According to PBEsol on HSE06 geometries, Sr on Hf's site next to Ta on Hf's site in HfO2 (Pca21) (charge 0, spin 1/2, about C1 symmetry, nucleus: Sr with 8 O at 2.31 to 3.05 Å, part of the defect, 2.32 Å from the atom with the most spin) (remark: this charge is never the stable one; the electron may be partly the host's own; the isotropic part lacks core polarization) has an isotropic HFC of ⁸⁷Sr of -14.1 MHz and a b(⁸⁷Sr) (hyperfine convention A∥ = a + 2b) of -7.13 MHz.
According to r²SCAN, the B_Si-Ti_Hf associate in HfSiO4 (I4_1/amd) (charge -1, atom: B with 4 O at 1.48 to 1.52 Å, part of the defect) has a net Bader charge on B in the ground state of 2.38 e.
At the r2SCAN on rescaled PBEsol geometries level, a freestanding [111]-oriented nanowire, 0.83 nm in diameter, of Co (Fm-3m) (31-atom repeat unit) (remark: not checked against measurements) shows a per-atom excess energy E_exc vs. bulk (0 K) of 0.926 eV atom⁻¹ and a surface excess energy based on nominal area at 0 K of 2.87 J m-2.
At the DD-PBE0 on HSE06 geometries level, As on N's site next to Be on Ga's site in wurtzite GaN (P63mc) (charge 0, spin 1/2, about Cs symmetry, nucleus: N with 1 Be at 1.73 Å and 3 Ga at 1.94 to 1.98 Å, 3.02 Å from the atom with the most spin) shows an a_iso(¹⁴N) of 10.2 MHz, a ¹⁴N anisotropic hyperfine constant b (A∥ = a + 2b) of 3.73 MHz and a Voronoi spin population of the atom of 0.071 electrons.
According to r²SCAN, α-In2Se3-type Ga2Se2Te QL, atomic order Se-Ga-Se-Ga-Te (bottom first) (AbBaC polar variant, separately relaxed lattice constant, reference polar form with tetrahedral metal at the bottom) (remark: not checked against measurements; the gap closes away from the polar form, so it's sensitive to the k-mesh) has a total energy referenced to the polar state of 11.03 meV per 5-atom cell.
At the HSE06 level, the Hf_Al-Mg_Al associate in alpha-Al2O3 (R-3c) (energetically preferred configuration in each charge state) (remark: not checked against measurements) shows a (+/0) CTL above the VBM of 0.38 eV, a linear pressure coefficient of ε(+1/0) − E_VBM of -7 meV/GPa and a shift per unit pressure of the (+1/0) trap depth measured from the conduction band edge, E_C − E_T of 58 meV/GPa.
At the HSE06 level, a vacancy of Pt beside an adatom of H in free-standing monolayer 1T-PtSe2 (remark: the same atoms are lower as another defect; such sites, shapes and spins missed their lab check) shows a total magnetic moment (spin only) in charge state +2 of 1 Bohr magnetons, a nearest-neighbor H–Se distance in charge state +2 of 1.48 Å, a z(H) − z(outer atomic plane), charge state q = +2 of 1.29 Å, a net atomic charge of H from Bader analysis, charge state +2 of -0.04 e, a total magnetic moment (spin only) in charge state +1 of 0.0 Bohr magnetons and a nearest-neighbor H–Se distance in charge state +1 of 1.48 Å.
At the r2SCAN+rVV10 level, the reaction SiH3* → SiH2* + H* (decomposition of an adsorbed fragment; the group's H moves to a surface Ga atom that is two bonds from its site, and its Si atom bonds to a surface Sb atom that is bonded to its site) at two bonded surface atoms (Ga-SiH3 and Sb-H) on otherwise unpassivated GaSb(110) surface (A = 1.58 nm² per surface cell) shows a ΔE_ZPE of activation of -0.06 eV and a ΔZPE of reaction of -0.02 eV.
At the r²SCAN level, Ca on Mg's site in MgZn7Se8 (F-43m) (an ordered alloy) shows a net atomic charge of Ca from Bader analysis, defect charge state 0 of 1.48 e.
At the optB88-vdW//rev-vdW-DF2 level, the reaction Rh(MeCp)(chd)* → Rh(chd)* + (MeCp)* on Rh(211) precovered with 11.2 H per nm² (1.78 nm² cell, chd: 1,3-cyclohexadiene) (remark: the same calculation in rev-vdW-DF2 missed its lab check on clean surfaces' barriers) shows a transition-state energy referenced to the vapour-phase reactant of -2.07 eV.
According to HSE06, a Zn_Si center in zinc-blende Si0.5Ge0.5 (F-43m) (atomically ordered alloy, net magnetization 1 μB/cell (q = -1), 0 μB/cell (q = -2)) has a (-/2-) CTL above the VBM of 0.39 eV and a (-/2-) CTL below the CBM of 0.71 eV.
At the DD-PBE0 on HSE06 geometries level, the N_C-Si_C associate in 4H-SiC (4H polytype, charge 0, spin 1/2, on the hexagonal site of C and the quasi-cubic site of C, about Cs symmetry, nucleus: C with 4 Si at 1.85 to 1.89 Å, 1.87 Å from the atom with the most spin, mean of 2 alike) (remark: this charge is never the stable one) shows a ¹³C Fermi contact term a of 23.2 MHz, a ¹³C anisotropic hyperfine parameter b (A∥ = a + 2b) of 2.26 MHz and a Voronoi spin population of the atom of 0.032 electrons.
According to HSE06-D3(BJ)//r2SCAN+rVV10 with a CCSD(T) cluster correction, the etch step (*C)2(*CH)CH + HCl(g) → (*C)(*CH)CHCl + *CH (HCl breaking the C-C back bond) on C(100)-(2×1):H diamond with one H per dimer C (simulation cell of 1.01 nm²) (remark: r2SCAN+rVV10 missed its lab check on barriers) has a reaction barrier measured from the adsorbed initial state of 4.28 eV, a transition-state energy relative to the separated reactants of 4.14 eV, a backward barrier of 0.71 eV and an overall energy barrier (largest rise from any state to a later one) of 4.28 eV.
At the dielectric-dependent range-separated hybrid r2SCAN level, Nb on W's site beside O on Se's site in free-standing monolayer 2H-WSe2 (remark: depends on the cell's size; a charge is only barely stable; such values missed their lab check) shows a (+/0) CTL above the VBM of 0.02 eV, a (+/0) CTL below the CBM of 2.56 eV and a (+1/0) charge transition level relative to the vacuum level of -5.75 eV.
At the PBEsol on HSE06 geometries level, Hf on Al's site next to Ti on Al's site in wurtzite AlN (P63mc) (charge -1, spin 3/2, about C1 symmetry, nucleus: Ti with 4 N at 2.07 to 2.18 Å, part of the defect and with the most spin) (remark: not checked against measurements; the ground state is unsure) shows a quadrupole coupling constant eQV_zz/h for titanium-47 of -18.6 MHz.
According to ωB97M-V/C-PCM//B3LYP-D4 with no outer waters, the aqueous-phase reaction [Zr(C2H3O2)(OH)(H2O)5]²⁺ + C2H4O2 → [Zr(C2H3O2)2(H2O)4]²⁺ + 2 H2O (ligand, in any protonation state: acetate) (remark: not checked against measurements, and ωB97M-V/SMD's mean absolute error on binding constants is 9.3 log units) has a log10 equilibrium constant (25 °C) of 0.2.
At the LAK ΔSCF on r2SCAN geometries level, an O atom (bonded to 3 Hf at 2.01 to 2.16 Å; 2.7 Å from the defect's centre; 4.1 Å into the monoclinic HfO2(010) from the electrode's outer plane) at H on O's site (2.0 Å into the monoclinic HfO2(010) from the electrode's outer plane) in a stack of TiN(001)/m-HfO2(010)/TiN(001) stack with 3.7 extra O atoms per nm² (remark: atoms' shifts narrowly missed their lab check; one small model of the interface; the shift's zero is unsure by a few tenths of an eV) shows a binding-energy shift of the O 1s photoelectron line from its mean position in defect-free m-HfO2(010) at 3–5.5 Å from the metal of -0.09 eV.
At the ωB97M-V//r2SCAN+rVV10 level, the ligand transfer F* + TiCl4 → Cl* + TiFCl3, which hands Cl to a top Ga atom (originally bonded to 3 F and 2 O; already with 1 Cl in place of as many F) on fluorinated β-Ga2O3(010) with 11.6 F/nm² (surface area of 1.37 nm² per cell) (remark: not checked against measurements; the ligand ends on another atom; the surface is metastable, as it has a lower form) shows a reaction energy from the strongest-bound state located to the separated products of 1.42 eV.
According to HSE06 (partly with r2SCAN force constants) + T-matrix and Boltzmann transport, a Ca_Ga center in ZnInGaO4 (R3m) (ordered model, q = -1, n_def = 1×10²⁰ cm⁻³, without phonon-carrier scattering) (remark: the same calculation in r2SCAN missed its lab check on dopants that give free carriers; the defect's scattering is probably a little low; the real, disordered material conducts heat much less well) has a mean phonon-defect scattering rate τ⁻¹ at a frequency of 1.5 THz of 0.72 ns⁻¹.
According to HSE06 on r2SCAN geometries, Zn interstitial in a-SiBCN with 8% H (total cell charge 0, mean over cells of the lowest-energy site) (remark: not checked against measurements; the glass is a bond-switching model; the guest binds to a flaw of the glass in some cells; the glass settled further in some cells) has an insertion energy relative to an isolated Zn atom of -2.15 eV.
At the r2SCAN with HSE06 band edges level, a Mo_In center in ordered In0.25Al0.75P (P-43m) (atomically ordered alloy) shows a zero-phonon transition energy for hole capture by the q = 0 defect of 1.51 eV, a Franck–Condon relaxation energy on hole trapping by the 0 charge state of 0.22 eV, an average phonon energy for hole capture in charge state 0 of 39 meV, a lower-bound Huang-Rhys factor for capture of a hole by the defect with charge 0 of 5.7, a classical hole capture barrier (q = 0) of 1.90 eV and a PL FWHM (300 K, hole capture, initial charge 0) of 0.27 eV.
According to B3LYP-D4/C-PCM with no outer waters, the aqueous species Ta(C2H2O3)(OH)4⁻ (distorted octahedral, singlet, ligand bound by 1 alcohol O and 1 carboxyl O; ligand, in any protonation state: glycolate) has a bond length from Ta to the ligand's alcohol O of 1.972 Å, a r(Ta–O_carboxyl) of 2.170 Å, a shortest distance from Ta to a coordinated hydroxide oxygen of 1.967 Å and a longest Ta–OH bond length of 1.993 Å.
At the r²SCAN level, an O atom (bonded to 1 In, 1 Ga and 1 Zn; 2.93 Å from the defect) at interstitial H (charge -1; as a hydroxyl; nearest metals Zn at 2.5 Å, Zn at 2.6 Å, In at 2.8 Å, Ga at 3.0 Å and In at 3.2 Å) in In-Ga-Zn oxide (amorphous, 2:1:3 metal atomic ratio) (remark: such values missed their lab check; a learned potential made the glass; it may ionize in a larger cell; metals trap two of the electrons, and in HSE06 such forms are almost never as stable as charge +1; includes a lasting rearrangement of the glass) shows a ¹⁷O quadrupolar coupling constant C_Q of 4.73 MHz and an EFG asymmetry parameter η of 0.86.
According to HSE06, the La_Zr-H_i associate in ordered Hf0.5Zr0.5O2 (Pc) (atomically ordered alloy, global-minimum geometry for each charge state q) (remark: not checked against measurements) has a V_rel (q = -2, E_F = VBM) of 15.4 Å³, a defect relaxation volume in charge state -2 at E_F = E_CBM of 11.9 Å³, a sensitivity of the defect formation energy to biaxial tensile strain in the (001) plane, charge state -2, electron chemical potential at the VBM of -188 meV/% and a rate of change of formation energy with axial tensile strain, stress applied along [100] only, charge -2, electron chemical potential at the valence band maximum of -22 meV/%.
At the HISS + one-dimensional multiphonon theory with HSE06 coupling level, Bi on Si's site next to interstitial Si in diamond cubic Si (Fd-3m) (net spin 0 μB at charge +1 and 1 μB at charge 0, in a metastable form at charge 0) (remark: from an extrapolated curve; such values missed their lab check badly, and real capture can be far faster) shows a direct non-radiative multiphonon capture cross-section for electrons at 300 K, defect initially in charge state +1 of 7.8e-15 cm².
According to r²SCAN, the Σ7(321)[-111] symmetric tilt GB of CsCl-type RuAl with Co replacing Al (1.0 solutes per nm² of boundary) has a shortest Co–Ru interatomic distance of 2.39 Å, a shortest Co–Al interatomic distance of 2.74 Å, a QTAIM (Bader) atomic charge of the Co solute of 0.11 e, a GB expansion along the plane normal, referenced to the clean GB of -0.02 Å and a magnetic moment of the Co solute of 1.93 Bohr magnetons.
According to TASK, O vacancy in the vicinity of the a-Al2O3/a-HfO2 interface (at a depth of 0.1 Å in amorphous Al2O3 from interface 1) (remark: one site in one model; a metastable level in HSE06; a nearby site is lower; a lower state of another sort isn't counted; the same calculation in HSE06 missed its lab check) has a +1/0 trap level above the valence band edge of amorphous HfO2 of 3.34 eV.
At the transition-state theory with Eckart tunneling on PBE0-D3(BJ)//ωB97X-D3(BJ) level, the homogeneous gas reaction in which GeCl2(CH3)2 and Al(CH3)3 swap ligands to yield GeCl(CH3)3 and Al(CH3)2Cl (remark: not checked against measurements) shows a log₁₀[k_∞(100 °C)/(cm³ molec⁻¹ s⁻¹)] of -23.9, a log₁₀[k_∞(200 °C)/(cm³ molec⁻¹ s⁻¹)] of -22.1, a log₁₀[k_∞(300 °C)/(cm³ molec⁻¹ s⁻¹)] of -20.9 and a log₁₀[k_∞(400 °C)/(cm³ molec⁻¹ s⁻¹)] of -20.1.
At the ωB97M-V/SMD//B3LYP-D4 with 12 explicit outer waters level, aqueous [TeO(H2PO4)2(OH)3]⁻ (octahedral, singlet, ligand bound by 2 phosphoryl O, protonated at phosphoryl O ×4; ligand, in any protonation state: phosphate) (remark: a species may have a lower form) shows a summed IAO partial charge of the outer waters of 0.05 e.
At the optB86b-vdW on r2SCAN geometries level, Y on Mo's site in Mo3Si (Pm-3n) (rich limits set by the pure elements or spontaneous vacancies, ignoring other compounds) (remark: not checked against measurements) shows a heat of solution of bulk yttrium at the Mo-rich limit of 1.48 eV and a heat of solution of bulk yttrium at the Si-rich limit of 1.08 eV.
According to rev-vdW-DF2, the elementary step HCHO* → CH2* + O* on Cl-covered Ru(0001) with 5.9 preadsorbed Cl atoms per nm² (in-plane cell area 1.02 nm²) (remark: not checked against measurements) has a reaction energy with each species adsorbed separately of -0.90 eV.
According to r²SCAN, an O atom (bonded to 2 In and 2 Zn; 3.15 Å from the defect) at an O vacancy (charge +2; the missing O was bonded to 3 In; nearest metals In at 2.3 Å, In at 2.4 Å, In at 2.5 Å, Zn at 3.2 Å and In at 3.4 Å) in In-Ga-Zn oxide (amorphous, 2:1:2 metal atomic ratio) (remark: such values missed their lab check; a learned potential made the glass; includes a lasting rearrangement of the glass) has a ¹⁷O quadrupolar coupling constant C_Q of 2.20 MHz and an EFG asymmetry parameter η of 0.32.